Relaxed structures from a DFT study of the etch step (*N)2(*NH)SiCl + HF(g) → (*N)2SiClF + *NH2 (HF breaking the Si-N back bond (to *NH)) on β-Si3N4(0001) with 6.0 Cl and 6.0 NH per nm²

They can include metastable forms, forms that only their symmetry keeps from distorting, and reference structures, such as a clean host or a free molecule. Many lattices were held, and may come from another functional. Learned potentials proposed many of the starting structures, and made any amorphous part.

A slab (9 Cl, 1 F, 28 H, 60 N and 45 Si atoms), relaxed in r2SCAN+rVV10 with the first 60 atoms held:
143
Lattice="13.1581 0 0 -6.5791 11.3953 0 0 0 25" pbc="T T F"
H 10.907 0.976 6
H 6.859 1.361 6
H 1.971 1.461 6
H 4.328 4.775 6
H 0.28 5.159 6
H 8.55 5.26 6
H -2.251 8.573 6
H 6.859 8.958 6
H 1.971 9.058 6
H 4.546 1.866 6.36
H -0.657 2.727 6.36
H 9.269 3.005 6.359
H -2.033 5.664 6.36
H 5.922 6.525 6.36
H 2.689 6.803 6.359
H 4.546 9.463 6.36
H -0.657 10.323 6.36
H -3.89 10.602 6.359
N 8.772 0 7.197
Si 10.487 0.212 7.197
Si 7.731 1.379 7.197
Si 1.52 2.207 7.197
N -0.203 2.392 7.197
N 4.609 2.426 7.197
N 8.752 2.779 7.197
N 2.193 3.798 7.197
Si 3.908 4.011 7.197
Si 1.152 5.177 7.197
Si 8.099 6.006 7.197
N -1.97 6.225 7.197
N 6.376 6.191 7.197
N 2.173 6.577 7.197
N -4.386 7.597 7.197
Si -2.672 7.809 7.197
Si 7.731 8.975 7.197
Si 1.52 9.804 7.197
N -0.203 9.989 7.197
N 4.609 10.023 7.197
N -4.406 10.375 7.197
N 4.386 0 8.649
N 10.985 1.02 8.649
N 1.97 1.372 8.649
N 6.783 1.406 8.649
Si 5.059 1.591 8.649
Si -1.152 2.42 8.649
Si 9.251 3.586 8.649
N -2.193 3.799 8.649
N 4.406 4.818 8.649
N 0.203 5.205 8.649
N 8.549 5.171 8.649
Si -1.52 5.389 8.649
Si 5.427 6.218 8.649
Si 2.672 7.384 8.649
N 4.386 7.597 8.649
N -2.173 8.617 8.649
N 1.97 8.969 8.649
N 6.782 9.003 8.649
Si 5.059 9.188 8.649
Si -1.152 10.017 8.649
Si -3.908 11.183 8.649
N 8.777 0.002 10.103
Si 10.493 0.205 10.102
Si 7.737 1.383 10.095
Si 1.514 2.203 10.099
N -0.215 2.38 10.106
N 4.607 2.422 10.088
N 8.764 2.784 10.095
N 2.189 3.794 10.104
Si 3.905 4.008 10.092
Si 1.158 5.181 10.096
Si 8.098 6.011 10.095
N -1.966 6.212 10.098
N 6.372 6.191 10.089
N 2.177 6.586 10.098
N -4.389 7.603 10.103
Si -2.672 7.803 10.097
Si 7.728 8.985 10.106
Si 1.511 9.809 10.096
N -0.214 9.993 10.094
N 4.621 10.017 10.101
N -4.409 10.391 10.101
N 6.772 1.392 11.533
Si 5.061 1.594 11.543
N 4.385 4.842 11.531
N 8.582 5.18 11.536
Si 5.427 6.218 11.544
N -2.184 8.622 11.541
N 1.971 8.979 11.543
N 4.384 0.007 11.639
N 10.978 1.016 11.569
N 1.981 1.376 11.559
Si -1.153 2.401 11.57
Si 9.252 3.59 11.555
N 0.206 5.183 11.551
Si -1.512 5.386 11.559
Si 2.676 7.406 11.55
N 4.392 7.599 11.637
N 6.78 9.001 11.566
Si 5.059 9.194 11.573
Si -1.164 10.014 11.552
Si -3.906 11.178 11.57
N -2.18 3.788 11.675
N 4.583 2.506 12.898
N 8.685 2.736 12.909
N 6.445 6.157 12.904
N -1.989 6.284 12.92
N 2.138 6.561 12.927
N -0.159 9.977 12.919
N 4.478 10.049 12.928
N -4.381 10.274 12.93
N 8.727 0.003 13.031
Si 10.413 0.218 13.005
Si 7.704 1.364 12.981
N -0.111 2.346 12.971
Si 1.616 2.26 12.988
N 2.204 3.846 13.032
Si 3.904 4.049 12.979
Si 1.163 5.194 12.984
Si 8.125 6.009 12.98
N 8.779 7.582 13.038
Si -2.693 7.822 12.986
Si 7.738 8.938 13.007
Si 1.52 9.815 12.987
H -0.161 0.862 13.648
H -0.51 2.871 13.748
H 4.605 1.989 13.769
H 9.148 2.985 13.775
H -2.016 5.754 13.783
H 6 6.455 13.764
H 2.586 6.838 13.793
H 4.632 9.576 13.812
H -0.618 10.231 13.786
H -4.008 10.612 13.81
F 6.537 11.378 14.026
Cl 10.744 1.23 14.787
Cl 6.694 1.356 14.783
Cl 2.272 1.452 14.776
Cl 4.39 4.914 14.786
Cl 0.147 5.136 14.784
Cl 8.643 5.142 14.784
Cl -2.19 8.672 14.8
Cl 6.699 8.742 14.787
Cl 2.005 8.967 14.808

A slab (9 Cl, 1 F, 28 H, 60 N and 45 Si atoms), relaxed in r2SCAN+rVV10 with the first 60 atoms held:
143
Lattice="13.1581 0 0 -6.5791 11.3953 0 0 0 25" pbc="T T F"
H 10.907 0.976 6
H 6.859 1.361 6
H 1.971 1.461 6
H 4.328 4.775 6
H 0.28 5.159 6
H 8.55 5.26 6
H -2.251 8.573 6
H 6.859 8.958 6
H 1.971 9.058 6
H 4.546 1.866 6.36
H -0.657 2.727 6.36
H 9.269 3.005 6.359
H -2.033 5.664 6.36
H 5.922 6.525 6.36
H 2.689 6.803 6.359
H 4.546 9.463 6.36
H -0.657 10.323 6.36
H -3.89 10.602 6.359
N 8.772 0 7.197
Si 10.487 0.212 7.197
Si 7.731 1.379 7.197
Si 1.52 2.207 7.197
N -0.203 2.392 7.197
N 4.609 2.426 7.197
N 8.752 2.779 7.197
N 2.193 3.798 7.197
Si 3.908 4.011 7.197
Si 1.152 5.177 7.197
Si 8.099 6.006 7.197
N -1.97 6.225 7.197
N 6.376 6.191 7.197
N 2.173 6.577 7.197
N -4.386 7.597 7.197
Si -2.672 7.809 7.197
Si 7.731 8.975 7.197
Si 1.52 9.804 7.197
N -0.203 9.989 7.197
N 4.609 10.023 7.197
N -4.406 10.375 7.197
N 4.386 0 8.649
N 10.985 1.02 8.649
N 1.97 1.372 8.649
N 6.783 1.406 8.649
Si 5.059 1.591 8.649
Si -1.152 2.42 8.649
Si 9.251 3.586 8.649
N -2.193 3.799 8.649
N 4.406 4.818 8.649
N 0.203 5.205 8.649
N 8.549 5.171 8.649
Si -1.52 5.389 8.649
Si 5.427 6.218 8.649
Si 2.672 7.384 8.649
N 4.386 7.597 8.649
N -2.173 8.617 8.649
N 1.97 8.969 8.649
N 6.782 9.003 8.649
Si 5.059 9.188 8.649
Si -1.152 10.017 8.649
Si -3.908 11.183 8.649
Si 10.502 0.197 10.101
Si 7.74 1.375 10.094
Si 1.525 2.196 10.129
N -0.217 2.4 10.109
N 4.622 2.425 10.087
N 8.754 2.785 10.093
N 2.188 3.791 10.099
Si 3.903 4.003 10.095
Si 1.155 5.172 10.096
Si 8.079 6.01 10.098
N -1.962 6.228 10.085
N 6.352 6.175 10.105
N 2.168 6.583 10.092
N 8.766 7.595 10.105
Si -2.675 7.81 10.095
Si 7.737 8.985 10.101
Si 1.515 9.8 10.1
N -0.208 9.986 10.092
N 4.629 10.013 10.104
N -4.391 10.376 10.092
N 2.208 11.391 10.112
N 6.795 1.383 11.54
Si 5.08 1.596 11.542
Si -1.226 2.457 11.501
Si 9.212 3.608 11.55
Si -1.521 5.417 11.543
Si 2.679 7.386 11.546
N -2.178 8.617 11.541
Si -1.162 10.014 11.548
N 4.402 0.012 11.608
N 11.002 1.019 11.576
N 1.957 1.358 11.577
N 10.927 3.834 11.605
N 4.344 4.812 11.559
N 0.194 5.165 11.554
N 8.533 5.184 11.552
Si 5.398 6.181 11.568
N 4.391 7.589 11.635
N 1.975 8.965 11.55
N 6.801 9.006 11.564
Si 5.084 9.173 11.562
Si -3.889 11.184 11.553
N 4.62 2.49 12.902
N 8.731 2.712 12.913
N 6.414 6.171 12.935
N -2.016 6.288 12.909
N 2.18 6.482 12.901
N -0.153 9.988 12.919
N 4.556 10.05 12.922
N -4.268 10.232 12.913
Si 10.445 0.187 12.996
Si 7.728 1.351 12.989
N -0.305 2.626 13.036
Si 3.799 3.958 12.98
Si 1.194 5.122 12.974
Si 8.092 6.02 12.999
Si -2.708 7.836 12.992
Si 7.767 8.971 13.002
Si 1.521 9.804 12.99
Si 1.445 1.985 13.148
N 2.099 3.681 13.051
N 8.761 7.583 13.065
N 2.18 11.382 13.052
H -0.474 3.563 13.398
F 0.562 0.592 13.53
H 4.545 1.932 13.746
H -0.795 2.032 13.721
H 9.131 3.025 13.789
H -2.034 5.762 13.775
H 5.942 6.393 13.805
H 2.644 6.737 13.765
H 4.576 9.525 13.789
H -0.618 10.239 13.784
H -4.007 10.659 13.798
Cl 10.913 1.052 14.828
Cl 6.732 1.356 14.79
Cl 4.295 4.881 14.774
Cl 8.618 5.131 14.793
Cl 0.162 5.229 14.785
Cl -2.164 8.646 14.809
Cl 2.028 8.914 14.781
Cl 6.751 9.006 14.793
Cl 2.522 1.55 14.957

A slab (9 Cl, 1 F, 28 H, 60 N and 45 Si atoms), relaxed in r2SCAN+rVV10 with the first 60 atoms held:
143
Lattice="13.1581 0 0 -6.5791 11.3953 0 0 0 25" pbc="T T F"
H 10.907 0.976 6
H 6.859 1.361 6
H 1.971 1.461 6
H 4.328 4.775 6
H 0.28 5.159 6
H 8.55 5.26 6
H -2.251 8.573 6
H 6.859 8.958 6
H 1.971 9.058 6
H 4.546 1.866 6.36
H -0.657 2.727 6.36
H 9.269 3.005 6.359
H -2.033 5.664 6.36
H 5.922 6.525 6.36
H 2.689 6.803 6.359
H 4.546 9.463 6.36
H -0.657 10.323 6.36
H -3.89 10.602 6.359
N 8.772 0 7.197
Si 10.487 0.212 7.197
Si 7.731 1.379 7.197
Si 1.52 2.207 7.197
N -0.203 2.392 7.197
N 4.609 2.426 7.197
N 8.752 2.779 7.197
N 2.193 3.798 7.197
Si 3.908 4.011 7.197
Si 1.152 5.177 7.197
Si 8.099 6.006 7.197
N -1.97 6.225 7.197
N 6.376 6.191 7.197
N 2.173 6.577 7.197
N -4.386 7.597 7.197
Si -2.672 7.809 7.197
Si 7.731 8.975 7.197
Si 1.52 9.804 7.197
N -0.203 9.989 7.197
N 4.609 10.023 7.197
N -4.406 10.375 7.197
N 4.386 0 8.649
N 10.985 1.02 8.649
N 1.97 1.372 8.649
N 6.783 1.406 8.649
Si 5.059 1.591 8.649
Si -1.152 2.42 8.649
Si 9.251 3.586 8.649
N -2.193 3.799 8.649
N 4.406 4.818 8.649
N 0.203 5.205 8.649
N 8.549 5.171 8.649
Si -1.52 5.389 8.649
Si 5.427 6.218 8.649
Si 2.672 7.384 8.649
N 4.386 7.597 8.649
N -2.173 8.617 8.649
N 1.97 8.969 8.649
N 6.782 9.003 8.649
Si 5.059 9.188 8.649
Si -1.152 10.017 8.649
Si -3.908 11.183 8.649
N 8.772 0 10.103
Si 10.489 0.206 10.098
Si 7.736 1.383 10.098
Si 1.513 2.209 10.097
N -0.214 2.389 10.099
N 4.617 2.419 10.097
N 8.754 2.789 10.096
N 2.193 3.799 10.106
Si 3.91 4.004 10.098
Si 1.157 5.183 10.096
Si 8.092 6.007 10.098
N -1.96 6.217 10.097
N 6.365 6.185 10.097
N 2.176 6.588 10.096
N -4.385 7.596 10.104
Si -2.669 7.802 10.098
Si 7.736 8.98 10.098
Si 1.512 9.806 10.097
N -0.215 9.985 10.097
N 4.618 10.016 10.097
N -4.404 10.387 10.097
N 1.987 1.385 11.548
N 6.785 1.388 11.549
N 0.206 5.188 11.549
N 8.561 5.181 11.55
N 1.982 8.979 11.548
N 6.786 8.985 11.549
N 4.386 -0.001 11.645
N 10.967 1.026 11.551
Si 5.069 1.586 11.556
Si -1.162 2.412 11.559
Si 9.247 3.595 11.556
N 10.963 3.798 11.644
N 4.388 4.823 11.55
Si -1.513 5.384 11.556
Si 5.419 6.21 11.556
Si 2.673 7.397 11.552
N 4.388 7.597 11.642
N -2.187 8.619 11.551
Si 5.071 9.185 11.556
Si -1.16 10.009 11.557
Si -3.909 11.193 11.556
N -0.142 2.395 12.924
N 4.578 2.479 12.921
N 8.719 2.725 12.921
N 6.435 6.188 12.921
N -2.002 6.274 12.923
N 2.149 6.523 12.916
N -0.143 9.986 12.921
N 4.578 10.075 12.919
N -4.438 10.323 12.92
Si 10.463 0.218 12.994
Si 7.735 1.355 12.991
Si 1.536 2.219 12.991
Si 3.887 4.017 12.993
Si 1.166 5.156 12.98
Si 8.113 6.02 12.991
Si -2.694 7.815 12.992
Si 7.735 8.953 12.991
Si 1.536 9.818 12.99
N 2.191 3.797 13.068
N 8.771 7.596 13.059
N 2.191 11.393 13.056
H 4.583 1.951 13.786
H -0.618 2.558 13.804
H 9.18 2.986 13.785
H -2.053 5.729 13.776
H 5.978 6.458 13.785
H 2.605 6.789 13.781
H 4.592 9.552 13.786
H -0.6 10.25 13.786
H -3.98 10.586 13.785
Cl 10.966 1.093 14.79
Cl 2.046 1.347 14.79
Cl 6.722 1.349 14.791
Cl 4.388 4.894 14.795
Cl 8.624 5.147 14.791
Cl 0.156 5.217 14.8
Cl -2.195 8.695 14.792
Cl 2.048 8.942 14.789
Cl 6.723 8.948 14.791
H 0.2 3.437 16.266
F -0.252 2.785 16.749

A slab (9 Cl, 1 F, 28 H, 60 N and 45 Si atoms), relaxed in r2SCAN+rVV10 with the first 60 atoms held:
143
Lattice="13.1581 0 0 -6.5791 11.3953 0 0 0 25" pbc="T T F"
H 10.907 0.976 6
H 6.859 1.361 6
H 1.971 1.461 6
H 4.328 4.775 6
H 0.28 5.159 6
H 8.55 5.26 6
H -2.251 8.573 6
H 6.859 8.958 6
H 1.971 9.058 6
H 4.546 1.866 6.36
H -0.657 2.727 6.36
H 9.269 3.005 6.359
H -2.033 5.664 6.36
H 5.922 6.525 6.36
H 2.689 6.803 6.359
H 4.546 9.463 6.36
H -0.657 10.323 6.36
H -3.89 10.602 6.359
N 8.772 0 7.197
Si 10.487 0.212 7.197
Si 7.731 1.379 7.197
Si 1.52 2.207 7.197
N -0.203 2.392 7.197
N 4.609 2.426 7.197
N 8.752 2.779 7.197
N 2.193 3.798 7.197
Si 3.908 4.011 7.197
Si 1.152 5.177 7.197
Si 8.099 6.006 7.197
N -1.97 6.225 7.197
N 6.376 6.191 7.197
N 2.173 6.577 7.197
N -4.386 7.597 7.197
Si -2.672 7.809 7.197
Si 7.731 8.975 7.197
Si 1.52 9.804 7.197
N -0.203 9.989 7.197
N 4.609 10.023 7.197
N -4.406 10.375 7.197
N 4.386 0 8.649
N 10.985 1.02 8.649
N 1.97 1.372 8.649
N 6.783 1.406 8.649
Si 5.059 1.591 8.649
Si -1.152 2.42 8.649
Si 9.251 3.586 8.649
N -2.193 3.799 8.649
N 4.406 4.818 8.649
N 0.203 5.205 8.649
N 8.549 5.171 8.649
Si -1.52 5.389 8.649
Si 5.427 6.218 8.649
Si 2.672 7.384 8.649
N 4.386 7.597 8.649
N -2.173 8.617 8.649
N 1.97 8.969 8.649
N 6.782 9.003 8.649
Si 5.059 9.188 8.649
Si -1.152 10.017 8.649
Si -3.908 11.183 8.649
N 8.775 0.002 10.101
Si 10.491 0.206 10.101
Si 7.737 1.382 10.094
Si 1.514 2.204 10.099
N -0.215 2.379 10.108
N 4.608 2.422 10.088
N 8.764 2.784 10.094
N 2.189 3.795 10.102
Si 3.905 4.008 10.092
Si 1.158 5.181 10.096
Si 8.098 6.01 10.094
N -1.964 6.213 10.098
N 6.372 6.189 10.09
N 2.176 6.587 10.098
N -4.389 7.601 10.102
Si -2.672 7.802 10.097
Si 7.729 8.983 10.105
Si 1.512 9.809 10.096
N -0.215 9.99 10.095
N 4.619 10.017 10.101
N -4.408 10.389 10.101
N 6.771 1.386 11.531
Si 5.061 1.593 11.543
N 4.382 4.845 11.53
N 8.587 5.179 11.535
Si 5.427 6.218 11.545
N -2.189 8.623 11.542
N 1.976 8.98 11.543
N 4.382 0.005 11.643
N 10.97 1.021 11.565
N 1.986 1.377 11.556
Si -1.15 2.397 11.574
Si 9.253 3.588 11.555
N 0.206 5.18 11.551
Si -1.512 5.385 11.56
Si 2.676 7.405 11.552
N 4.392 7.601 11.643
N 6.779 8.994 11.562
Si 5.06 9.196 11.574
Si -1.165 10.013 11.553
Si -3.909 11.177 11.571
N -2.178 3.785 11.679
N 4.591 2.51 12.897
N 8.678 2.736 12.907
N 6.448 6.148 12.902
N -1.985 6.285 12.921
N 2.136 6.559 12.927
N -0.16 9.971 12.921
N 4.507 10.069 12.932
N -4.405 10.283 12.933
N 8.726 0 13.027
Si 10.411 0.225 13.002
Si 7.703 1.36 12.979
N -0.109 2.326 12.977
Si 1.617 2.255 12.988
N 2.204 3.842 13.031
Si 3.903 4.049 12.977
Si 1.163 5.191 12.984
Si 8.129 6.006 12.979
N 8.78 7.581 13.035
Si -2.692 7.82 12.987
Si 7.734 8.932 13.004
Si 1.519 9.812 12.987
H -0.154 0.831 13.743
H 4.613 1.994 13.768
H -0.51 2.85 13.754
H 9.133 2.99 13.775
H -2.001 5.758 13.787
H 6.004 6.445 13.763
H 2.585 6.836 13.792
H 4.676 9.604 13.817
H -0.619 10.221 13.788
H -4.037 10.625 13.813
F 6.546 11.381 14.18
Cl 10.727 1.247 14.781
Cl 6.693 1.346 14.781
Cl 2.3 1.455 14.771
Cl 4.388 4.917 14.784
Cl 0.149 5.131 14.785
Cl 8.649 5.142 14.783
Cl -2.198 8.676 14.8
Cl 6.691 8.714 14.781
Cl 2.013 8.966 14.805

A slab (9 Cl, 1 F, 28 H, 60 N and 45 Si atoms), relaxed in r2SCAN+rVV10 with the first 60 atoms held:
143
Lattice="13.1581 0 0 -6.5791 11.3953 0 0 0 25" pbc="T T F"
H 10.907 0.976 6
H 6.859 1.361 6
H 1.971 1.461 6
H 4.328 4.775 6
H 0.28 5.159 6
H 8.55 5.26 6
H -2.251 8.573 6
H 6.859 8.958 6
H 1.971 9.058 6
H 4.546 1.866 6.36
H -0.657 2.727 6.36
H 9.269 3.005 6.359
H -2.033 5.664 6.36
H 5.922 6.525 6.36
H 2.689 6.803 6.359
H 4.546 9.463 6.36
H -0.657 10.323 6.36
H -3.89 10.602 6.359
N 8.772 0 7.197
Si 10.487 0.212 7.197
Si 7.731 1.379 7.197
Si 1.52 2.207 7.197
N -0.203 2.392 7.197
N 4.609 2.426 7.197
N 8.752 2.779 7.197
N 2.193 3.798 7.197
Si 3.908 4.011 7.197
Si 1.152 5.177 7.197
Si 8.099 6.006 7.197
N -1.97 6.225 7.197
N 6.376 6.191 7.197
N 2.173 6.577 7.197
N -4.386 7.597 7.197
Si -2.672 7.809 7.197
Si 7.731 8.975 7.197
Si 1.52 9.804 7.197
N -0.203 9.989 7.197
N 4.609 10.023 7.197
N -4.406 10.375 7.197
N 4.386 0 8.649
N 10.985 1.02 8.649
N 1.97 1.372 8.649
N 6.783 1.406 8.649
Si 5.059 1.591 8.649
Si -1.152 2.42 8.649
Si 9.251 3.586 8.649
N -2.193 3.799 8.649
N 4.406 4.818 8.649
N 0.203 5.205 8.649
N 8.549 5.171 8.649
Si -1.52 5.389 8.649
Si 5.427 6.218 8.649
Si 2.672 7.384 8.649
N 4.386 7.597 8.649
N -2.173 8.617 8.649
N 1.97 8.969 8.649
N 6.782 9.003 8.649
Si 5.059 9.188 8.649
Si -1.152 10.017 8.649
Si -3.908 11.183 8.649
N 8.772 -0.001 10.104
Si 10.488 0.205 10.097
Si 7.736 1.383 10.098
Si 1.512 2.21 10.096
N -0.214 2.388 10.096
N 4.617 2.419 10.097
N 8.755 2.789 10.097
N 2.193 3.799 10.104
Si 3.909 4.004 10.098
Si 1.157 5.183 10.098
Si 8.092 6.008 10.098
N -1.961 6.217 10.097
N 6.365 6.187 10.097
N 2.176 6.588 10.097
N -4.385 7.597 10.104
Si -2.669 7.802 10.098
Si 7.736 8.98 10.097
Si 1.513 9.805 10.098
N -0.214 9.985 10.097
N 4.619 10.016 10.097
N -4.404 10.387 10.096
N 10.968 1.026 11.548
N 1.982 1.383 11.548
N 6.786 1.388 11.55
N 4.389 4.824 11.55
N 0.207 5.187 11.55
N 8.563 5.182 11.55
N -2.189 8.622 11.549
N 1.983 8.98 11.55
N 6.787 8.987 11.549
N 4.386 -0.001 11.644
Si 5.07 1.587 11.556
Si -1.162 2.413 11.554
Si 9.248 3.597 11.557
N -2.193 3.798 11.645
Si -1.51 5.386 11.557
Si 5.419 6.211 11.557
Si 2.671 7.395 11.557
N 4.387 7.597 11.645
Si 5.07 9.185 11.556
Si -1.159 10.01 11.556
Si -3.909 11.193 11.555
N -0.144 2.39 12.92
N 4.576 2.478 12.921
N 8.721 2.726 12.921
N 6.437 6.191 12.921
N -1.999 6.277 12.922
N 2.145 6.523 12.921
N -0.141 9.991 12.921
N 4.582 10.078 12.921
N -4.437 10.325 12.921
Si 10.465 0.22 12.989
Si 7.736 1.356 12.992
Si 1.534 2.226 12.984
Si 3.887 4.018 12.992
Si 1.157 5.156 12.992
Si 8.116 6.021 12.992
Si -2.692 7.815 12.991
Si 7.737 8.953 12.989
Si 1.537 9.82 12.992
N 8.773 0 13.059
N 2.193 3.798 13.06
N -4.385 7.597 13.058
H 4.608 1.959 13.791
H -0.596 2.687 13.777
H 9.167 3 13.788
H -1.997 5.75 13.787
H 5.978 6.446 13.788
H 2.598 6.792 13.787
H 4.572 9.547 13.784
H -0.599 10.25 13.786
H -3.951 10.564 13.778
Cl 10.971 1.096 14.792
Cl 2.037 1.348 14.796
Cl 6.725 1.352 14.793
Cl 4.39 4.892 14.793
Cl 0.145 5.145 14.791
Cl 8.626 5.148 14.793
Cl -2.194 8.699 14.789
Cl 2.051 8.947 14.79
Cl 6.729 8.957 14.792
H 0.191 0.172 16.128
F 0.029 0.012 17.025

A slab (9 Cl, 1 F, 28 H, 60 N and 45 Si atoms), relaxed in r2SCAN+rVV10 with the first 60 atoms held:
143
Lattice="13.1581 0 0 -6.5791 11.3953 0 0 0 25" pbc="T T F"
H 10.907 0.976 6
H 6.859 1.361 6
H 1.971 1.461 6
H 4.328 4.775 6
H 0.28 5.159 6
H 8.55 5.26 6
H -2.251 8.573 6
H 6.859 8.958 6
H 1.971 9.058 6
H 4.546 1.866 6.36
H -0.657 2.727 6.36
H 9.269 3.005 6.359
H -2.033 5.664 6.36
H 5.922 6.525 6.36
H 2.689 6.803 6.359
H 4.546 9.463 6.36
H -0.657 10.323 6.36
H -3.89 10.602 6.359
N 8.772 0 7.197
Si 10.487 0.212 7.197
Si 7.731 1.379 7.197
Si 1.52 2.207 7.197
N -0.203 2.392 7.197
N 4.609 2.426 7.197
N 8.752 2.779 7.197
N 2.193 3.798 7.197
Si 3.908 4.011 7.197
Si 1.152 5.177 7.197
Si 8.099 6.006 7.197
N -1.97 6.225 7.197
N 6.376 6.191 7.197
N 2.173 6.577 7.197
N -4.386 7.597 7.197
Si -2.672 7.809 7.197
Si 7.731 8.975 7.197
Si 1.52 9.804 7.197
N -0.203 9.989 7.197
N 4.609 10.023 7.197
N -4.406 10.375 7.197
N 4.386 0 8.649
N 10.985 1.02 8.649
N 1.97 1.372 8.649
N 6.783 1.406 8.649
Si 5.059 1.591 8.649
Si -1.152 2.42 8.649
Si 9.251 3.586 8.649
N -2.193 3.799 8.649
N 4.406 4.818 8.649
N 0.203 5.205 8.649
N 8.549 5.171 8.649
Si -1.52 5.389 8.649
Si 5.427 6.218 8.649
Si 2.672 7.384 8.649
N 4.386 7.597 8.649
N -2.173 8.617 8.649
N 1.97 8.969 8.649
N 6.782 9.003 8.649
Si 5.059 9.188 8.649
Si -1.152 10.017 8.649
Si -3.908 11.183 8.649
Si 10.501 0.211 10.112
Si 7.726 1.377 10.099
N -0.209 2.382 10.13
N 4.618 2.421 10.082
N 8.723 2.785 10.081
N 2.199 3.791 10.147
Si 3.91 4.006 10.091
Si 1.153 5.174 10.1
Si 8.083 6.014 10.093
N -1.956 6.245 10.075
N 6.361 6.203 10.09
N 2.181 6.573 10.087
N 8.77 7.596 10.107
Si -2.673 7.812 10.094
Si 7.727 8.97 10.097
Si 1.522 9.788 10.109
N -0.204 9.975 10.095
N 4.616 10.015 10.099
N -4.401 10.361 10.079
N 2.196 11.391 10.136
Si 1.53 2.189 10.16
Si 5.05 1.557 11.51
Si 9.203 3.618 11.519
N 10.884 3.858 11.47
N 4.417 4.828 11.534
N 0.19 5.174 11.531
Si -1.523 5.401 11.517
Si 5.423 6.234 11.549
Si -3.88 11.134 11.526
N 11.004 1.03 11.574
N 2.098 1.351 11.575
N 6.769 1.418 11.565
Si -1.227 2.497 11.551
N 8.499 5.184 11.551
Si 2.653 7.337 11.573
N -2.182 8.608 11.553
N 1.964 8.936 11.566
N 6.781 8.987 11.552
Si 5.06 9.177 11.558
Si -1.138 9.98 11.558
N -2.167 11.36 11.614
N 4.369 7.593 11.651
N 4.373 2.428 12.861
N 8.756 2.714 12.893
N 6.424 6.231 12.923
N -2.013 6.254 12.907
N 2.182 6.327 12.878
N -0.134 9.992 12.932
N 4.564 10.063 12.918
N -4.378 10.279 12.908
Si 10.475 0.215 13.009
Si 7.756 1.356 12.985
Si 3.859 4.107 12.98
Si 1.088 4.972 13.01
Si 8.097 6.026 12.997
Si -2.692 7.8 12.997
Si 7.745 8.952 12.992
Si 1.543 9.802 12.999
N -0.54 2.957 13.063
N 8.772 7.587 13.067
N 2.195 11.385 13.075
Si 2.343 1.957 13.232
N 2.21 3.677 13.188
H -1.29 3.408 13.574
H 4.844 2.122 13.716
H -0.153 2.264 13.683
H 9.167 3.024 13.765
H -1.893 5.771 13.79
H 5.975 6.576 13.763
H 2.525 6.662 13.773
H 4.566 9.534 13.782
H -0.602 10.282 13.784
H -3.938 10.568 13.78
F 1.025 1.222 13.867
Cl 10.997 1.029 14.823
Cl 6.721 1.442 14.761
Cl 4.53 4.825 14.777
Cl 8.596 5.122 14.787
Cl -2.159 8.643 14.798
Cl 2.066 8.863 14.759
Cl 6.733 8.979 14.79
Cl 0.217 5.309 14.863
Cl 3.29 1.112 15.026
